Relaxed structures from a DFT study of interstitial W at the 1/2⟨111⟩ 71° mixed dislocation in W (Im-3m)

They can include metastable forms and reference structures, such as a clean host or a free molecule. Learned potentials proposed many of the starting structures, and made any amorphous part.

The defect in the dipole's cell (W610), relaxed in PBEsol with the first 417 atoms held:
610
Lattice="37.532 0 -0.4553 1.2473 31.2353 0.4388 0 0 8.1959" pbc="T T T"
W 36.922 8.81 -0.157
W 33.022 10.916 -0.154
W 36.726 13.341 -0.213
W 33.29 2.059 -0.055
W 29.279 4.149 -0.1
W 21.42 4.219 -0.142
W 37.208 4.397 -0.07
W 25.363 6.362 -0.116
W 33.159 6.452 -0.11
W 17.566 6.561 -0.118
W 29.231 8.595 -0.12
W 21.526 8.669 -0.101
W 25.385 10.83 -0.106
W 17.797 11.057 -0.054
W 29.192 13.066 -0.135
W 21.614 13.177 -0.065
W 37.399 0.061 0.01
W 13.908 8.953 -0.039
W 6.756 9.249 0.12
W 10.371 11.446 0.058
W 6.653 13.708 0.131
W 2.994 11.273 0.212
W 3.523 6.744 0.343
W 3.838 2.419 0.469
W 7.911 0.322 0.568
W 7.907 4.784 0.565
W 15.943 0.062 0.672
W 20.04 2.066 0.737
W 11.978 2.424 0.666
W 35.546 11.012 0.735
W 35.432 15.554 0.689
W 24.043 4.155 0.781
W 31.907 4.207 0.823
W 16.131 4.413 0.751
W 27.957 6.356 0.797
W 20.171 6.474 0.792
W 35.771 6.537 0.798
W 12.288 6.76 0.789
W 24.091 8.611 0.802
W 31.803 8.641 0.783
W 16.423 8.842 0.838
W 27.934 10.818 0.79
W 20.313 10.959 0.836
W 24.13 13.098 0.822
W 31.718 13.124 0.751
W 35.968 2.169 0.872
W 12.826 11.303 0.92
W 16.62 13.393 0.892
W 20.399 15.504 0.876
W 16.709 17.959 0.935
W 9.076 9.259 1.008
W 9.16 13.718 0.997
W 12.926 15.843 0.955
W 9.161 18.182 1.005
W 5.337 20.39 1.029
W 12.977 20.359 0.983
W 1.452 22.523 1.033
W 16.852 22.491 0.982
W 9.16 22.655 1.008
W 13.052 24.835 1.013
W 5.264 24.85 1.003
W 1.271 26.945 0.972
W 17.036 26.93 1.043
W 9.16 27.111 1.008
W 5.193 29.272 0.968
W 13.122 29.267 1.047
W 5.451 11.428 1.072
W 1.678 13.475 1.123
W 5.385 15.907 1.051
W 1.591 18.018 1.079
W 1.912 8.925 1.174
W 2.36 4.516 1.311
W 6.277 6.861 1.318
W 2.561 0.18 1.399
W 6.558 2.53 1.437
W 10.575 0.283 1.526
W 14.682 2.297 1.61
W 10.719 4.663 1.593
W 34.229 13.221 1.635
W 37.92 15.684 1.569
W 26.66 4.128 1.707
W 18.784 4.309 1.671
W 34.549 4.293 1.742
W 22.768 6.404 1.702
W 30.556 6.389 1.712
W 14.949 6.658 1.708
W 26.66 8.584 1.707
W 18.968 8.748 1.732
W 34.368 8.715 1.682
W 30.483 10.849 1.685
W 22.843 10.88 1.731
W 26.659 13.057 1.709
W 11.452 9.096 1.848
W 15.3 11.17 1.795
W 19.111 13.28 1.779
W 15.421 15.735 1.838
W 7.911 11.514 1.931
W 11.654 13.638 1.864
W 7.902 15.95 1.929
W 11.69 18.141 1.892
W 15.507 20.279 1.878
W 7.886 20.421 1.924
W 4.017 22.598 1.932
W 11.729 22.629 1.912
W 15.649 24.765 1.923
W 7.863 24.883 1.917
W 3.912 27.032 1.891
W 11.777 27.084 1.933
W 7.839 29.327 1.903
W 4.376 9.074 2.019
W 4.16 13.613 1.998
W 4.102 18.114 1.963
W 15.78 29.173 1.978
W 0.517 11.131 2.072
W 0.861 6.637 2.158
W 5.245 0.282 2.342
W 1.129 2.289 2.257
W 5.096 4.655 2.27
W 9.261 2.533 2.429
W 13.256 0.18 2.469
W 17.369 2.176 2.541
W 9.531 6.867 2.54
W 36.726 13.341 2.519
W 29.279 4.149 2.632
W 21.42 4.219 2.59
W 13.451 4.529 2.555
W 25.363 6.362 2.616
W 33.159 6.452 2.622
W 17.566 6.561 2.614
W 29.231 8.595 2.612
W 21.526 8.669 2.631
W 36.922 8.81 2.575
W 25.385 10.83 2.626
W 33.022 10.916 2.578
W 29.192 13.066 2.597
W 37.399 0.061 2.742
W 33.29 2.059 2.677
W 37.208 4.397 2.662
W 13.908 8.953 2.693
W 17.797 11.057 2.678
W 21.614 13.177 2.667
W 14.137 13.515 2.74
W 17.91 15.619 2.723
W 10.371 11.446 2.79
W 10.42 15.925 2.807
W 14.206 18.062 2.78
W 6.628 18.173 2.849
W 10.435 20.409 2.82
W 6.588 22.644 2.835
W 14.294 22.57 2.815
W 2.66 24.786 2.824
W 10.456 24.877 2.831
W 6.541 27.09 2.815
W 2.529 29.18 2.769
W 10.478 29.326 2.844
W 6.756 9.249 2.852
W 2.994 11.273 2.944
W 6.653 13.708 2.863
W 2.88 15.809 2.904
W 2.798 20.323 2.869
W 14.401 27.02 2.856
W 3.523 6.744 3.075
W 3.838 2.419 3.201
W 7.911 0.322 3.3
W 7.907 4.784 3.297
W 15.943 0.062 3.404
W 11.978 2.424 3.398
W 35.432 15.554 3.421
W 20.04 2.066 3.469
W 24.043 4.155 3.513
W 16.131 4.413 3.483
W 27.957 6.356 3.529
W 20.171 6.474 3.524
W 35.771 6.537 3.53
W 12.288 6.76 3.521
W 24.091 8.611 3.534
W 31.803 8.641 3.515
W 27.934 10.818 3.522
W 35.546 11.012 3.467
W 31.718 13.124 3.483
W 35.968 2.169 3.604
W 31.907 4.207 3.555
W 16.423 8.842 3.57
W 20.313 10.959 3.568
W 24.13 13.098 3.554
W 16.62 13.393 3.624
W 20.399 15.504 3.608
W 9.076 9.259 3.741
W 12.826 11.303 3.652
W 9.16 13.718 3.729
W 12.926 15.843 3.687
W 16.709 17.959 3.667
W 9.161 18.182 3.737
W 12.977 20.359 3.715
W 16.852 22.491 3.714
W 9.16 22.655 3.74
W 13.052 24.835 3.745
W 5.264 24.85 3.735
W 1.271 26.945 3.704
W 9.16 27.111 3.74
W 5.193 29.272 3.7
W 5.451 11.428 3.804
W 5.385 15.907 3.783
W 1.591 18.018 3.811
W 5.337 20.39 3.761
W 1.452 22.523 3.765
W 17.036 26.93 3.775
W 13.122 29.267 3.779
W 1.912 8.925 3.906
W 1.678 13.475 3.855
W 2.36 4.516 4.043
W 6.277 6.861 4.05
W 2.561 0.18 4.131
W 6.558 2.53 4.169
W 10.576 0.283 4.258
W 14.682 2.297 4.342
W 10.719 4.663 4.325
W 37.92 15.684 4.301
W 26.66 4.128 4.439
W 18.784 4.309 4.403
W 22.768 6.404 4.434
W 30.556 6.389 4.444
W 14.949 6.658 4.44
W 26.66 8.584 4.439
W 34.368 8.715 4.414
W 30.483 10.849 4.417
W 26.659 13.057 4.441
W 34.229 13.221 4.367
W 34.549 4.293 4.474
W 18.968 8.748 4.464
W 22.843 10.88 4.463
W 15.3 11.17 4.526
W 19.111 13.28 4.511
W 11.452 9.096 4.58
W 11.655 13.638 4.596
W 15.421 15.735 4.57
W 11.69 18.141 4.624
W 15.507 20.279 4.61
W 11.729 22.629 4.644
W 7.863 24.883 4.649
W 3.912 27.032 4.623
W 7.839 29.327 4.635
W 7.911 11.514 4.663
W 4.16 13.613 4.73
W 7.902 15.95 4.661
W 4.102 18.114 4.695
W 7.886 20.421 4.656
W 4.017 22.598 4.664
W 15.649 24.765 4.655
W 11.777 27.084 4.665
W 15.78 29.173 4.71
W 4.376 9.074 4.751
W 0.517 11.131 4.804
W 0.861 6.637 4.89
W 1.129 2.289 4.989
W 5.096 4.655 5.002
W 5.245 0.282 5.074
W 13.256 0.18 5.201
W 9.261 2.533 5.161
W 17.369 2.176 5.273
W 21.42 4.219 5.322
W 13.451 4.529 5.287
W 25.363 6.362 5.348
W 17.566 6.561 5.346
W 9.53 6.866 5.272
W 29.231 8.595 5.344
W 36.922 8.81 5.307
W 33.022 10.916 5.31
W 29.192 13.066 5.329
W 36.726 13.341 5.251
W 33.29 2.059 5.409
W 29.279 4.149 5.364
W 37.207 4.397 5.394
W 33.159 6.452 5.354
W 21.526 8.669 5.363
W 13.908 8.953 5.425
W 25.385 10.83 5.358
W 17.797 11.057 5.41
W 21.614 13.177 5.399
W 37.399 0.061 5.474
W 10.371 11.446 5.522
W 14.137 13.515 5.472
W 17.91 15.619 5.455
W 10.42 15.925 5.539
W 14.206 18.062 5.511
W 14.294 22.57 5.547
W 6.541 27.09 5.547
W 2.529 29.18 5.501
W 6.756 9.249 5.584
W 6.653 13.708 5.595
W 2.88 15.809 5.636
W 6.628 18.173 5.581
W 2.798 20.323 5.601
W 10.435 20.409 5.552
W 6.588 22.644 5.567
W 2.66 24.786 5.556
W 10.456 24.877 5.563
W 14.401 27.02 5.588
W 10.478 29.326 5.576
W 2.994 11.273 5.676
W 3.523 6.744 5.807
W 3.838 2.419 5.933
W 7.911 0.322 6.032
W 7.907 4.784 6.029
W 15.943 0.062 6.136
W 11.978 2.424 6.13
W 20.04 2.066 6.201
W 24.043 4.155 6.245
W 16.131 4.413 6.215
W 31.803 8.641 6.246
W 35.546 11.012 6.199
W 31.718 13.124 6.215
W 35.432 15.554 6.153
W 35.968 2.169 6.336
W 31.907 4.207 6.287
W 27.957 6.356 6.261
W 20.171 6.474 6.256
W 35.771 6.537 6.262
W 12.288 6.76 6.253
W 24.091 8.611 6.266
W 16.423 8.842 6.302
W 27.934 10.818 6.254
W 20.313 10.959 6.3
W 24.13 13.098 6.286
W 20.399 15.504 6.34
W 12.826 11.303 6.384
W 16.62 13.393 6.356
W 12.926 15.843 6.419
W 16.709 17.959 6.399
W 12.977 20.359 6.447
W 16.852 22.491 6.446
W 1.271 26.945 6.436
W 5.193 29.272 6.432
W 9.076 9.26 6.472
W 5.451 11.428 6.536
W 9.16 13.718 6.46
W 5.385 15.907 6.515
W 1.591 18.018 6.543
W 9.161 18.182 6.469
W 5.337 20.39 6.493
W 1.452 22.523 6.497
W 9.16 22.655 6.472
W 13.052 24.835 6.477
W 5.264 24.85 6.467
W 17.036 26.93 6.507
W 9.16 27.111 6.472
W 13.122 29.267 6.511
W 1.912 8.925 6.638
W 1.678 13.475 6.587
W 2.36 4.516 6.775
W 6.277 6.861 6.782
W 2.561 0.18 6.863
W 6.558 2.53 6.901
W 10.575 0.283 6.99
W 37.92 15.684 7.033
W 14.682 2.297 7.074
W 18.784 4.309 7.135
W 10.719 4.663 7.057
W 34.368 8.715 7.146
W 30.483 10.849 7.149
W 34.229 13.221 7.099
W 26.66 4.128 7.171
W 34.549 4.293 7.206
W 22.768 6.404 7.166
W 30.556 6.389 7.176
W 14.949 6.658 7.172
W 26.66 8.584 7.171
W 18.968 8.748 7.196
W 22.843 10.88 7.195
W 26.659 13.057 7.173
W 19.111 13.28 7.243
W 11.452 9.096 7.312
W 15.3 11.17 7.259
W 11.654 13.638 7.328
W 15.421 15.735 7.302
W 15.507 20.279 7.342
W 7.911 11.514 7.395
W 7.902 15.95 7.393
W 4.102 18.114 7.427
W 11.69 18.141 7.356
W 7.886 20.421 7.388
W 4.017 22.598 7.396
W 11.729 22.629 7.376
W 15.649 24.765 7.387
W 7.863 24.883 7.381
W 3.912 27.032 7.355
W 11.777 27.084 7.397
W 15.78 29.173 7.442
W 7.839 29.327 7.367
W 4.376 9.074 7.483
W 0.517 11.131 7.536
W 4.16 13.613 7.462
W 0.861 6.637 7.622
W 1.129 2.289 7.721
W 5.096 4.655 7.734
W 5.245 0.282 7.806
W 13.256 0.18 7.933
W 9.261 2.532 7.893
W 17.369 2.176 8.005
W 13.451 4.529 8.019
W 9.531 6.866 8.004
W 14.137 13.515 8.204
W 17.91 15.619 8.187
W 14.206 18.062 8.244
W 2.529 29.18 8.234
W 10.42 15.925 8.271
W 6.628 18.173 8.313
W 2.798 20.323 8.333
W 10.435 20.409 8.284
W 6.588 22.644 8.299
W 14.294 22.57 8.279
W 2.66 24.786 8.288
W 10.456 24.877 8.295
W 14.401 27.02 8.32
W 6.541 27.09 8.279
W 10.478 29.326 8.308
W 2.88 15.809 8.368
W 25.342 1.911 -0.13
W 22.307 26.727 0.151
W 22.56 31.064 0.242
W 26.545 28.699 0.286
W 30.577 30.957 0.375
W 30.802 26.605 0.453
W 34.713 28.966 0.461
W 35.324 20.089 0.641
W 35.024 24.598 0.56
W 31.663 17.621 0.719
W 31.531 22.112 0.669
W 27.98 1.91 0.812
W 27.919 15.292 0.785
W 24.165 17.596 0.846
W 27.91 19.735 0.783
W 27.899 24.219 0.775
W 20.5 20.051 0.921
W 24.282 22.087 0.892
W 20.805 24.576 1.002
W 25.031 26.594 1.115
W 21.118 28.957 1.1
W 25.243 30.955 1.186
W 29.28 28.703 1.278
W 33.265 31.065 1.319
W 33.522 26.74 1.413
W 37.394 29.078 1.388
W 37.817 20.218 1.524
W 33.972 22.286 1.54
W 37.603 24.701 1.462
W 34.146 17.754 1.594
W 30.378 19.815 1.647
W 30.194 24.251 1.583
W 22.699 1.972 1.665
W 30.626 1.969 1.748
W 30.434 15.332 1.664
W 26.66 17.527 1.715
W 26.694 21.958 1.723
W 22.895 15.392 1.759
W 19.196 17.839 1.821
W 22.972 19.913 1.797
W 19.372 22.387 1.876
W 23.394 24.466 1.928
W 19.664 26.835 1.958
W 23.823 28.825 2.042
W 19.871 31.184 2.04
W 27.912 30.911 2.146
W 27.935 26.502 2.193
W 36.172 26.853 2.335
W 32.006 28.826 2.254
W 35.959 31.184 2.251
W 36.462 22.415 2.42
W 32.539 24.467 2.434
W 32.94 15.426 2.542
W 36.631 17.889 2.473
W 32.843 19.952 2.503
W 25.343 1.912 2.601
W 25.402 15.315 2.639
W 29.166 17.538 2.584
W 29.077 22.019 2.573
W 21.68 17.715 2.705
W 25.434 19.784 2.661
W 18.013 20.175 2.768
W 21.87 22.271 2.761
W 18.233 24.678 2.83
W 26.089 24.369 2.878
W 22.325 26.723 2.88
W 18.442 29.071 2.903
W 26.556 28.703 3.021
W 22.56 31.064 2.974
W 30.579 30.955 3.106
W 30.787 26.593 3.208
W 34.711 28.963 3.195
W 35.038 24.6 3.306
W 35.319 20.094 3.375
W 31.49 22.155 3.422
W 27.98 1.91 3.544
W 27.919 15.293 3.517
W 31.66 17.627 3.451
W 27.905 19.744 3.514
W 24.167 17.599 3.582
W 24.33 22.134 3.616
W 20.504 20.057 3.652
W 20.819 24.578 3.73
W 25.048 26.599 3.838
W 21.12 28.957 3.83
W 25.24 30.96 3.917
W 29.282 28.714 4.019
W 37.393 29.077 4.121
W 33.264 31.065 4.05
W 29.614 24.382 4.216
W 37.605 24.701 4.197
W 33.507 26.74 4.157
W 34.146 17.755 4.325
W 37.815 20.218 4.256
W 33.952 22.298 4.276
W 22.699 1.972 4.398
W 30.435 15.331 4.394
W 26.664 17.531 4.448
W 30.377 19.819 4.369
W 26.729 21.998 4.446
W 30.626 1.968 4.48
W 22.894 15.392 4.491
W 22.977 19.924 4.527
W 19.197 17.838 4.553
W 19.371 22.386 4.604
W 23.451 24.475 4.63
W 19.666 26.837 4.686
W 23.821 28.825 4.775
W 19.873 31.184 4.773
W 27.916 26.454 4.881
W 27.91 30.912 4.879
W 32.005 28.833 4.984
W 35.958 31.184 4.983
W 32.378 24.492 5.128
W 36.168 26.852 5.07
W 36.631 17.889 5.204
W 32.844 19.954 5.232
W 36.456 22.418 5.152
W 25.342 1.911 5.334
W 32.94 15.426 5.273
W 29.164 17.54 5.315
W 29.081 22.008 5.315
W 25.401 15.314 5.371
W 21.681 17.716 5.435
W 25.443 19.802 5.391
W 18.014 20.174 5.5
W 21.869 22.27 5.481
W 26.235 24.379 5.554
W 18.229 24.678 5.558
W 22.323 26.727 5.601
W 18.443 29.07 5.635
W 26.543 28.71 5.741
W 22.56 31.064 5.706
W 30.581 30.962 5.841
W 30.781 26.608 5.926
W 34.711 28.965 5.927
W 35.011 24.599 6.027
W 35.32 20.095 6.106
W 31.483 22.157 6.14
W 27.919 15.293 6.248
W 31.661 17.624 6.18
W 27.915 19.743 6.248
W 27.979 1.911 6.277
W 24.167 17.601 6.311
W 24.325 22.134 6.336
W 20.505 20.055 6.382
W 20.787 24.578 6.45
W 25.042 26.582 6.555
W 21.119 28.955 6.562
W 29.268 28.708 6.739
W 25.241 30.953 6.652
W 33.265 31.065 6.783
W 29.745 24.374 6.892
W 37.601 24.701 6.926
W 33.506 26.737 6.878
W 37.394 29.078 6.853
W 37.816 20.219 6.988
W 33.951 22.299 6.996
W 22.699 1.972 7.13
W 30.434 15.332 7.126
W 34.146 17.755 7.055
W 30.386 19.801 7.099
W 30.627 1.969 7.213
W 22.895 15.392 7.222
W 26.662 17.529 7.18
W 26.734 22.006 7.188
W 19.197 17.839 7.284
W 22.978 19.921 7.255
W 19.365 22.382 7.336
W 23.274 24.447 7.321
W 19.661 26.838 7.421
W 23.821 28.818 7.506
W 19.872 31.183 7.504
W 27.908 26.505 7.572
W 27.907 30.911 7.611
W 32.004 28.833 7.716
W 35.96 31.184 7.716
W 32.432 24.483 7.834
W 36.169 26.85 7.798
W 36.632 17.889 7.937
W 36.455 22.419 7.881
W 32.939 15.426 8.005
W 29.168 17.536 8.048
W 32.849 19.944 7.963
W 29.118 21.965 8.038
W 25.402 15.315 8.101
W 25.443 19.797 8.114
W 21.681 17.714 8.166
W 18.012 20.173 8.232
W 21.848 22.257 8.217
W 25.607 24.232 8.176
W 18.232 24.678 8.294
W 18.441 29.071 8.368
